Computed values

formula, symmetry, case, experimental value, method, calculated band gap [eV]
Li4OBr2, No. 139, -, -, DFT (PBEsol), 4.6
InAlN2, P-4m2, -, "Al0.5In0.5N (alloy, wurtzite, P63mc): optical gap = 2.56 eV (film, sputtered on sapphire, degenerate n-type 10^20-10^21 cm-3, Burstein-Moss shifted)", GW (G₀W₀@PBE), 2.1
Hf2PbGeO8, No. 35, at the lattice parameters of Hf2SnGeO8, -, HSE03, 3.0
Ag2PbBr4, No. 12, "(010) biaxial strain, ε = -0.75%", -, TASK, 3.8
Sc2SbSe, No. 123, -, -, rev-vdW-DF2, 0.0
ScAl2N3, No. 119, -, -, DFT (r2SCAN), 2.8
TaVRu2, P4/mmm, -, -, DFT (PBEsol), 0.0
Sn2STe, No. 166, at 2 gigapascals, -, LDA (VWN), 0.0